Calculated properties

At the RPBE level, W diffusion along the Σ3 (112)[1-10] symmetric tilt grain boundary in fcc Ir (remark: the same calculation in r2SCAN missed its lab check) shows a migration barrier of the pair of substitutional W and a vacancy on Ir sites (along [1-10]) of 1.89 eV and a migration barrier of the pair of substitutional W and a vacancy on Ir sites (along [11-1]) of 2.01 eV.